DFT results

## orthorhombic Ga4 Mg1 Sc1 (Immm)
r²SCAN results
bulk elastic modulus: 74 GPa

## monoclinic C3 Cr2 Gd2 (C2/m)
r²SCAN results
bulk elastic modulus: 146 GPa

## BaLaAuS3 (Cmcm)
r2SCAN+rVV10 results
bulk elastic modulus: 55 GPa

## tetragonal Ba4 P4 Ti1 (P4_2/nmc)
r2SCAN+rVV10 results
bulk elastic modulus: 44 GPa

## rhombohedral Au2 Mg4 Rh1 (R-3m)
r²SCAN results
bulk elastic modulus: 84 GPa

## orthorhombic Ge2 N2 O1 (Cmc2_1)
r²SCAN results
bulk elastic modulus: 48 GPa

## CaMg14CoO16 (P4/mmm)
r2SCAN+U results
bulk elastic modulus: 162 GPa

## orthorhombic C6H4KN3O3S (P2_12_12_1)
r2SCAN+rVV10 results
bulk elastic modulus: 21 GPa

## GaAlP2 (P-4m2)
r²SCAN results
bulk elastic modulus: 89 GPa

## monoclinic Ga1 O6 Rh3 (P2/m)
r²SCAN results
bulk elastic modulus: 229 GPa

## Ag4Sn (I4/m)
r²SCAN results
bulk elastic modulus: 92 GPa

## hexagonal S6 Sn1 V3 (P6_3/mcm)
r²SCAN results
bulk elastic modulus: 53 GPa

## Hf5In2Al (I4/mmm)
r²SCAN results
bulk elastic modulus: 108 GPa

## tetragonal tantalum arsenide (TaAs) (I4_1md)
r²SCAN results
bulk elastic modulus: 188 GPa

## Sc2Ru3Sn (P-3m1)
r²SCAN results
bulk elastic modulus: 173 GPa

## cubic Cu1 Mg1 Y1 Zn1 (F-43m)
r²SCAN results
bulk elastic modulus: 71 GPa

## tetragonal Cu1 Ir1 Ni6 (P4/mmm)
r²SCAN results
bulk elastic modulus: 221 GPa

## orthorhombic As2 Au1 Pd5 (Immm)
r²SCAN results
bulk elastic modulus: 145 GPa

## monoclinic Bi3 Mn2 O7 (P2_1)
r2SCAN+U results
bulk elastic modulus: 49 GPa

## triclinic C24H24O2S6 (P-1)
r2SCAN+rVV10 results
bulk elastic modulus: 12 GPa

## monoclinic C2H9GaN2 (Cc)
r2SCAN+rVV10 results
bulk elastic modulus: 9 GPa

## tetragonal Al4 Au1 Ca2 Cu3 (P-4m2)
r²SCAN results
bulk elastic modulus: 80 GPa

## OsTe2 (Pa-3)
r²SCAN results
bulk elastic modulus: 140 GPa

## orthorhombic Pt1 Sn2 Sr1 (Cmcm)
r²SCAN results
bulk elastic modulus: 69 GPa